Calculated properties

Q: What does DFT (PBEsol) give for a sheet of MoTe2?
A: The electron affinity is 3.83 eV.

Q: What does DFT (PBEsol) give for the (100) facet of tetragonal La2Si3N4O3 (P-421m) (7.8 Å film)?
A: The electron affinity is 2.20 eV.